First-principles data

formula, symmetry, case, method, remark, result, measured
GdYBi16As6Te18, P1, -, r2SCAN+rVV10, -, formation energy -0.3 eV/atom, -
Hg2CdZnS4, I-42m, -, DD-r2SCANH with spin-orbit coupling, -, excess of the least direct gap over the band gap by DD-r2SCANH 0.00 eV, -
rock-salt BaTe, Fm-3m, (100) surface, r2SCAN+rVV10, -, ionization energy 4.5 eV, "BaTe (cubic, Fm-3m): ionisation energy = 4.8 eV (298 K, photoelectric threshold)"
Ti4O5(130) surface, I4/m, -, r2SCAN meta-GGA, -, work function 2.1 eV, -
CaTa2O6, Pbcn, -, r2SCAN meta-GGA, -, shear modulus 59 GPa; Young's modulus 150 GPa, -
Cs4RbLi4Te4, I4/mmm, -, r2SCAN+rVV10, -, density 3.84 g/cm³; energy above competing phases 29 meV/atom; cohesive energy 2.72 eV/atom; states at Fermi level 0.10 per eV per atom, -
Na2TaNbTe4, P-6m2, -, r2SCAN+rVV10, -, formation energy -0.7 eV/atom, -
Cd4Nb2O9, P-3c1, -, HSE06 hybrid DFT, -, calculated band gap 3.9 eV, -
Sc13Ru7IrPt6Si(101) surface, P1, -, r2SCAN meta-GGA, -, surface energy 2.0 J/m2, -
Ti3Au2C2, P-3m1, -, r2SCAN meta-GGA, -, net magnetic moment 0.0 μB/atom, -
Be4Se3S, P6_3mc, -, HSE06 hybrid DFT, -, volume 16 Å³/atom, -
Nb20Co3Pt6Al, P2/m, -, r2SCAN meta-GGA, the magnetic order is undecided, net magnetic moment 0.0 μB/atom, -
LaNiO3, P21/m, -, HSE06 hybrid DFT, the magnetic order is undecided, net magnetic moment 0.2 μB/atom, -
Cs2PtGe2, Cmcm, -, r2SCAN+rVV10, -, density 5.46 g/cm³; energy above competing phases 180 meV/atom; cohesive energy 3.37 eV/atom; states at Fermi level 0.21 per eV per atom, -
Li2MgO2, P-3m1, -, an optimally tuned hybrid (PBE-based), -, "calculated excess of the least direct gap over the band gap, by the optimally tuned hybrid 0.00 eV; tuned share of exact exchange at short range 34.2 %; spread of the Wannier function that it's tuned on 0.91 Å²", -
Sr2As7I(010) surface, P2_1/m, -, r2SCAN meta-GGA, -, surface energy 0.2 J/m2, -
Ni2CuGa(0001) surface, P-3m1, slab: large, r2SCAN meta-GGA, -, adsorption energy of H by r2SCAN -0.58 eV, -
HfIr5Ga2, P4/mmm, -, r2SCAN meta-GGA, -, density 17.66 g/cm³; energy above competing phases 265 meV/atom; cohesive energy 6.34 eV/atom; states at Fermi level 0.58 per eV per atom, -
LiPb3SiSe4Br3, P-3, (10-10) surface, r2SCAN meta-GGA, -, surface energy 0.1 J/m2, -
HgCdZn2Ti9N8, P2/m, -, r2SCAN meta-GGA, -, elongation of the equilibrium shape 1.26; flatness of the equilibrium shape 3.07; share of the equilibrium shape on its main form of face 63 %; mean surface energy of the equilibrium shape 0.89 J/m²; formation energy of a 5 nm particle -1.397 eV per atom; sphericity of the equilibrium shape 0.67, -
Li10RhIrPd8In12(110) surface, F-43m, -, r2SCAN meta-GGA, "on the Li4RhIrPd4In6 side of (110), C next to Ir and Li, H to Ir", barrier to splitting gaseous CH4 in r2SCAN 0.68 eV; barrier to splitting adsorbed CH4 in r2SCAN 0.82 eV; transition-state energy for splitting CH4 in r2SCAN 0.68 eV; energy of CH4's fragments side by side in r2SCAN -0.20 eV, -
KPO3, P2_13, -, HSE06 hybrid DFT, -, calculated band gap 6.9 eV, -
Na2SrGeSb2(PO4)6, C2/c, -, HSE06 hybrid DFT, -, calculated least direct gap 5.24 eV, -
Ga13BiAs12, R3, -, HSE06 hybrid DFT, -, calculated band gap 1.1 eV, -